First-principles data

crystal  space group  case  method  mean distance to the nearest neighbour [Å]  distance between the film's outermost nuclei [Å]  shortest distance between two atoms [Å]
NiIn2(101)  I4/mcm, No. 140  10.3 Å thick  DFT (PBEsol)  2.601  8.962  2.543
β-TaNO(001)  -  7.7 Å thick  DFT (PBE)  1.958  7.331  1.917
β-LiPb  Pm-3m  (110) surface, 12.4 Å film  DFT (PBEsol)  3.028  10.12  3.002
ZrTiVN3(11-20)  P3m1, No. 156  6.1 Å thick  DFT (PBEsol)  1.987  4.656  1.873
Ga3N2As(100)  Imm2, No. 44  3.4 Å thick  DFT (PBEsol)  1.942  3.521  1.849
Bi4Te2Se(11-20)  R-3m, No. 166  6.6 Å thick  DFT (PBEsol)  2.950  4.558  2.855
SnPbS2(110)  P4/mmm, No. 123  8.8 Å thick  DFT (PBEsol)  2.799  5.690  2.748
Hf4CN2(100)  I4/mmm, No. 139  4.5 Å thick  DFT-LDA  2.201  2.384  2.168